Within r²SCAN, N/bcc-W(100) (8.1 atoms nm⁻², randomly deposited, then annealed) (arithmetic mean, n = 2 samples, simulation cell 161 Å² in area) (remark: not checked against measurements; the bare face reconstructs in this cell) is found to have a fraction of reflected electrons with conserved in-plane wavevector of 0.36 and a probability of electron reflection into another band of 0.40.
Zn:ZrO$_{2}$ in the antipolar Pbca phase, 6.25 cation% Zn, with compensating V_O on 3.12% of O sites (no applied stress, one SQS realization with cell contents Zr$_{30}$Zn$_{2}$O$_{62}$) was studied in r2SCAN+rVV10 (remark: not checked against measurements), where its theoretical E$_{g}$ (counting any defect levels) equals 3.9 eV.
The (2 1 1) face of trimolybdenum silicide (Mo$_{3}$Si) (Pm$\bar{3}$n) (outer planes as cut: Mo2Si2/Mo2/Mo2/Mo2Si2 at depths of 0.0/0.5/1.5/2.0 Å) was studied in r2SCAN+rVV10//rev-vdW-DF2 (remark: not checked against measurements), where its γ$_{surf}$ (at mid-range chemical potentials) equals 3.4 J/m^2.
An O atom (bonded to 1 Ga and 3 Zn; to 1 Ga and 2 Zn without the defect; 3.75 Å from the defect) at an O vacancy (charge +2; the missing O was bonded to 1 In, 1 Ga and 1 Zn; nearest metals Zn at 2.2 Å, Ga at 2.5 Å, In at 2.7 Å, Ga at 3.2 Å and In at 3.4 Å) in a-InGaZnO$_{4}$ obtained at a quenching rate of 3 K ps⁻¹ was studied in r²SCAN (remark: such values missed their lab check; a learned potential made the glass), where its NQCC C_Q for ¹⁷O equals 4.38 MHz and its η$_{Q}$ equals 0.52.